LAK + Boltzmann transport with a constant relaxation time gives Mo3Se4 [R-3] (r2SCAN structure) (remark: the same calculation in r2SCAN missed its lab check on Hall coefficients for a constant mean free path) an ordinary weak-field Hall coefficient at 295 K (negative if electron-like) (field along a) of 25.1 ×10⁻¹⁰ m³/C, an ordinary weak-field Hall coefficient at 295 K (negative if electron-like) (field along c) of 46.1 ×10⁻¹⁰ m³/C and an ordinary weak-field Hall coefficient at 295 K (negative if electron-like) (averaged over directions) of 32.1 ×10⁻¹⁰ m³/C.

rev-vdW-DF2 gives the reaction AlBrCl2* → AlCl2* + Br* on Al/Sc-terminated Al3Sc(111) a Al-Br distance in the transition state (breaking bond) of 3.35 Å, a magnitude of the transition state's imaginary frequency (rigid slab) of 45 cm-1, a net Bader charge on the adsorbate in the transition state of -1.29 e and a zero-point correction to the forward barrier of -0.01 eV.

r2SCAN gives Zr on B's site in BN [F-43m] (charge +1) a displacement of Zr from the lattice site of 0.01 Å.

vdW-DF2 gives hexafluoroacetylacetone (enol) adsorbed on bare CoSi2(111), ending in a Si-Co-Si trilayer (coverage 0.91 per nm², intact) (remark: not checked against measurements) an adsorption energy (negative if bound) of -0.21 eV.

ωB97X-D3(BJ) predicts that gaseous AlClBr (name: bromochloroaluminium) has a zero-point energy of 0.066 eV.

r²SCAN+rVV10 gives the removal of one surface atom as H2O(g) on initially bare (110)-oriented rutile SnO2 after a surface uptake of 7.0 × 10¹⁴ HCl/cm² (1.29 nm² cell) (remark: not checked against measurements; a rebuilt layer, which a real surface needn't reach; an upper bound; sensitive to the slab's thickness) a removal energy (at the easiest site found, with any ligands taken from the surface) of 0.73 eV.

ωB97M-V/C-PCM//B3LYP-D4 gives the aqueous scission of the silicon–nitrogen bond in Si(OH)3-N(CH3)2 (a molecular model for SiCN) by HF in the presence of H3O⁺ (3 further explicit waters, etchant at 1 mol/L, its parts already together, associative path) (remark: this method missed its lab check) a Gibbs energy of the reactant complex relative to the separated reactants (25 °C) of -47.8 kJ/mol, a Gibbs energy of the first transition state relative to the separated reactants (Si-F forms and H transfer, 25 °C) of -26.0 kJ/mol, a Gibbs energy of the intermediate relative to the separated reactants (adduct, 25 °C) of -67.7 kJ/mol, a Gibbs energy of the second transition state relative to the separated reactants (Si-N breaks and H transfer, 25 °C) of -29.0 kJ/mol and a Gibbs energy of the product complex relative to the separated reactants (25 °C) of -139.8 kJ/mol.

LAK on r²SCAN geometries gives an In atom (neighbours O at 2.08, 2.08, 2.12, 2.15 and 2.33 Å; nearest metal Ga at 3.00 Å; 4.99 Å from the defect) at an O vacancy (charge +1; the missing O was bonded to 1 In and 2 Zn; nearest metals Zn at 1.5 Å, In at 2.0 Å, Zn at 2.6 Å, Zn at 3.3 Å and Zn at 3.4 Å) in amorphous In-Ga-Zn oxide (In:Ga:Zn = 2:1:3) (remark: not checked against measurements; a learned potential made the glass; it may ionize in a larger cell; the isotropic part lacks core polarization; this form is never the stable one in HSE06) an isotropic ¹¹⁵In hyperfine coupling of 84.0 MHz, a principal ¹¹⁵In hyperfine value (smallest in size) of 81.0 MHz, a principal ¹¹⁵In hyperfine value (middle in size) of 82.0 MHz and a principal ¹¹⁵In hyperfine value (largest in size) of 88.0 MHz.

r²SCAN+rVV10 gives a 4-atom Cu cluster on Ru(0001) (lowest heaped or upright form) (remark: the program warned about an electronic state) a shortest Cu-Cu distance within the cluster of 2.36 Å, a shortest distance to a surface Ru atom of 2.55 Å, a net Bader charge on the cluster of 0.15 e, a net Hirshfeld spin moment on the cluster of 0.0 μB and an adhesion energy against the free cluster frozen in this shape (positive if bound) of 8.55 eV.

r2SCAN gives C solute atom at a CSL interface of Mo(110) and Ru(0001) (one solute atom per 1.05 nm², matched at 15:16 surface cells, rotated by 24.7°, Ru strained by 3% and 0.9%) (remark: not checked against measurements; an idealized interface, with no sites tried inside the Ru) a free-surface segregation energy from an interstitial site in bulk Mo (negative if bound) (solute on the Mo fracture surface) of -1.70 eV.

r²SCAN ΔSCF on r²SCAN+rVV10 geometries gives a C atom (in C4H12N2Sn, which has no bond to the surface; bonded to 3 H and N; one of 4 alike) of reacted Sn(NMe2)4 (split into C7H21N3Sn (with CH3 from the slab, with no bond to the surface) and C2H6N (on Si)) on (101)-oriented α-cristobalite SiO2 with 4.9 × 10¹⁴ surface Si-CH3 groups/cm² (coverage 0.61 per nm²) (remark: not checked against measurements; other products may be lower) a core-level C 1s binding-energy shift (relative to C bonded to 3 H and N in gaseous Sn(NMe2)4) of -0.95 eV, an initial-state part of the C 1s shift (relative to C bonded to 3 H and N in gaseous Sn(NMe2)4) of -0.34 eV and a final-state (screening) part of the C 1s shift (relative to C bonded to 3 H and N in gaseous Sn(NMe2)4) of -0.61 eV.

r2SCAN gives an O atom (bonded to 2 Ga and 1 Zn; 2.92 Å from the defect) at an O vacancy (charge 0; the missing O was bonded to 2 In and 1 Ga; nearest metals Ga at 1.6 Å, In at 1.8 Å, In at 1.9 Å, In at 3.1 Å and Ga at 3.3 Å) in amorphous In-Ga-Zn-O (In:Ga:Zn = 4:2:3) (remark: not checked against measurements; a learned potential made the glass; with the core hole its sign may differ) an initial-state O 1s binding-energy shift (relative to its element's mean in the defect-free film) of -0.12 eV and an initial-state O 1s binding-energy shift (relative to the same atom without the defect) of 0.00 eV.

r²SCAN+rVV10//rev-vdW-DF2 predicts that CH3CHC adsorbed on Si-terminated tetragonal MoSi2(112) (remark: the same calculation in rev-vdW-DF2 missed its lab check; the surface itself rearranges) has a formation energy (against CH4(g) and H2(g)) of 2.85 eV.

optB88-vdW//rev-vdW-DF2 gives the loss of one H atom from adsorbed Ti(NH)F to the N/Ti-terminated TiN(100) surface, leaving TiNF* and H* (remark: the same calculation in rev-vdW-DF2 missed its lab check; the barrier may be too low, as DFT didn't follow the whole path) an activation barrier from the adsorbed reactant of 1.03 eV.

HSE06 predicts that interstitial O near the interface of amorphous Al2O3 on amorphous InGa3Zn2O8 (0.9 Å into the amorphous InGa3Zn2O8 from interface 2, bonded to 1 Al + 1 Ga + 1 O at charge +2, bonded to 1 Ga + 1 In + 1 Zn at charge -2) (remark: one site in one model) has a net spin moment (charge state 0) of 0.00 μB, a length of the O atom's shortest bond, to O (charge state 0) of 1.474 Å and an intrinsic atomic orbital (IAO) charge of the O atom (charge state 0) of -0.44 e.

PBE0-D3(BJ) gives gaseous Al(N(CH3)2)2(dmap) (dmap: 1-dimethylamino-2-propoxide) a shortest Al-N distance (centre to ligand) of 1.805 Å, a longest Al-N distance (centre to ligand) of 2.075 Å, a Al-O distance (centre to ligand) of 1.748 Å, an intrinsic atomic orbital charge on the central Al of 1.21 e and a Bader charge on the central Al of 2.49 e.

rev-vdW-DF2 predicts that adsorbed CCHCHCHCO on Co(0001) (remark: this method missed its lab check) has a formation energy (against CH4(g), H2O(g) and H2(g)) of 5.59 eV.

LAK on r²SCAN geometries predicts that a Ga atom (neighbours O at 1.80, 1.84 and 1.85 Å; nearest metal Zn at 2.76 Å; 1.69 Å from the defect) with the most spin in its sphere at an O vacancy (charge +1; the missing O was bonded to 1 In, 1 Ga and 2 Zn; nearest metals Ga at 1.7 Å, Zn at 2.3 Å, In at 2.4 Å, Zn at 2.5 Å and Zn at 3.3 Å) in amorphous In-Ga-Zn oxide (In:Ga:Zn = 4:1:1) (remark: a learned potential made the glass; it may ionize in a larger cell; this form is never the stable one in HSE06) has a net s spin on the atom (in its PAW sphere) of 0.069 electrons, a net p spin on the atom (in its PAW sphere) of 0.081 electrons and a net d spin on the atom (in its PAW sphere) of 0.010 electrons.

HSE06 predicts that interstitial K in rutile TiO2 [P42/mnm] (remark: a lower state may be missing; the host's gap is unsure; this method missed its lab check) has a transition level above valence band (+1/0) of 3.15 eV and a transition level below conduction band (+1/0) of 0.26 eV.

r2SCAN predicts that vanadium (V, which isn't a vacancy) on Hf's site in monoclinic HfO2 [P21/c] (in its lowest form at each charge) (remark: the supercell may bias an open shell's anisotropy; not checked against measurements) has a lowest principal value of the elastic dipole (positive if it expands the crystal) (charge -1, Fermi level at the valence band top) of -6.9 eV, a middle principal value of the elastic dipole (positive if it expands the crystal) (charge -1, Fermi level at the valence band top) of -4.9 eV and a highest principal value of the elastic dipole (positive if it expands the crystal) (charge -1, Fermi level at the valence band top) of -0.3 eV.

PBE0-D3(BJ)//ωB97X-D3(BJ) gives gaseous WCl4(NH2)⁻ (triplet, anion of: amidotetrachlorotungsten) (remark: the singlet is spin-contaminated, so the true gap is probably about twice this) an electronic energy of the singlet relative to the triplet of 0.34 eV.

binary-encounter-Bethe (BEB) theory on Hartree-Fock orbitals with an ωB97M-V threshold gives gaseous BCl3(NHMe2) (name: trichloro(dimethylamine)boron) (remark: not checked against measurements) a total electron-impact ionization cross section at 12 eV of 0.345 Å², a total electron-impact ionization cross section at 15 eV of 2.21 Å², a total electron-impact ionization cross section at 20 eV of 6.29 Å², a total electron-impact ionization cross section at 30 eV of 12.3 Å², a total electron-impact ionization cross section at 50 eV of 17.5 Å² and a total electron-impact ionization cross section at 70 eV of 18.6 Å².

ωB97X-D3(BJ) predicts that the reactant complex of the gas-phase reaction HfCpCl3 + cyclo[NHSiH2NHSiH2] → Hf(cyclo[NSiH2NHSiH2])CpCl2 + HCl (singlet; second reactant: a molecular model of a silazane ring of two Si; surface modeled: silicon nitride) has a total Hirshfeld charge on the first reactant's atoms of -0.09 e.

r²SCAN+rVV10 gives polar o-Hf0.5Zr0.5O2 with 6.25% of the cations replaced by Gd and 1.56% of the O sites left vacant as compensation (clamped to the polar phase's (001) plane at +1% biaxial strain, in its own lowest orientation, one quasi-random Hf15Zr15Gd2O63 cell) an effective coordination number of O of 3.4 and a mean bond length of O of 2.144 Å.